First-principles data

| Crystal | Space group | Theory | Result |
|---|---|---|---|
| Y$_{3}$Au$_{2}$In$_{9}$ | Immm, No. 71 | r²SCAN | states at Fermi level with spin-orbit coupling 0.30 per eV per atom |
| HfTiAsP | P-6m2, No. 187 | r²SCAN | states at Fermi level with spin-orbit coupling 0.31 per eV per atom |
| Zr$_{3}$PdAu$_{2}$Al$_{3}$ | P-62m, No. 189 | r²SCAN | states at Fermi level with spin-orbit coupling 0.33 per eV per atom |
| Hf$_{4}$MnNiP$_{2}$ | Pm, No. 6 | r²SCAN | states at Fermi level with spin-orbit coupling 0.41 per eV per atom; cohesive energy with spin-orbit coupling 5.72 eV/atom |
| Y$_{6}$BiAs$_{2}$Te$_{3}$ | C2/m, No. 12 | r²SCAN+rVV10 | states at Fermi level with spin-orbit coupling 0.33 per eV per atom |
| Mn₄NiIrAl₂ | P-4m2 | r²SCAN | states at Fermi level with spin-orbit coupling 0.45 per eV per atom; cohesive energy with spin-orbit coupling 4.31 eV/atom |
| RhIrPt$_{2}$ | P4mm, No. 99 | r²SCAN | states at Fermi level with spin-orbit coupling 1.18 per eV per atom; cohesive energy with spin-orbit coupling 5.50 eV/atom |
| Hf6Zn5Al | Immm | r²SCAN | states at Fermi level with spin-orbit coupling 0.42 per eV per atom; cohesive energy with spin-orbit coupling 4.16 eV/atom |
| Mg$_{5}$Au$_{4}$Al$_{4}$ | I4/m, No. 87 | r²SCAN | states at Fermi level with spin-orbit coupling 0.30 per eV per atom |
| SrIn$_{12}$Bi$_{6}$ | R-3, No. 148 | r²SCAN+rVV10 | states at Fermi level with spin-orbit coupling 0.46 per eV per atom |
| Mg4Ir2SnGe | P-6m2 | r²SCAN | states at Fermi level with spin-orbit coupling 0.35 per eV per atom |
| Cu2PtS4 | Imma | r²SCAN | states at Fermi level with spin-orbit coupling 0.40 per eV per atom; cohesive energy with spin-orbit coupling 3.84 eV/atom |
| Co4PdPt4 | I4/mmm | r²SCAN | states at Fermi level with spin-orbit coupling 0.75 per eV per atom |
| BaZn$_{2}$AlSn | I4mm, No. 107 | r²SCAN | states at Fermi level with spin-orbit coupling 0.34 per eV per atom |
| AgTe$_{2}$ | Pa-3, No. 205 | r²SCAN+rVV10 | states at Fermi level with spin-orbit coupling 0.61 per eV per atom |
| NiCoPd$_{2}$Te$_{6}$ | R3, No. 146 | r²SCAN | states at Fermi level with spin-orbit coupling 0.53 per eV per atom |
| URhGe$_{2}$ | Immm, No. 71 | r²SCAN | states at Fermi level with spin-orbit coupling 0.70 per eV per atom |
| Ni$_{2}$Rh$_{9}$Ir | P4/mmm, No. 123 | r²SCAN | states at Fermi level with spin-orbit coupling 1.02 per eV per atom; cohesive energy with spin-orbit coupling 5.22 eV/atom |
| PdPt$_{6}$Cu | P4/mmm, No. 123 | r²SCAN | states at Fermi level with spin-orbit coupling 1.04 per eV per atom |
| A15 V$_{3}$Ir | - | r²SCAN | states at Fermi level with spin-orbit coupling 0.46 per eV per atom; cohesive energy with spin-orbit coupling 5.64 eV/atom |
| PtZnAl | Cmcm, No. 63 | r²SCAN | states at Fermi level with spin-orbit coupling 0.28 per eV per atom; cohesive energy with spin-orbit coupling 4.07 eV/atom |
| YAg2Sn3Se6 | C2/m | r²SCAN+rVV10 | states at Fermi level with spin-orbit coupling 0.31 per eV per atom |
| LaYb$_{3}$S$_{6}$ | P2$_{1}$/m, No. 11 | r²SCAN+rVV10 | states at Fermi level with spin-orbit coupling 0.45 per eV per atom |
| HfZrTiAg | P4mm | r²SCAN | states at Fermi level with spin-orbit coupling 0.73 per eV per atom |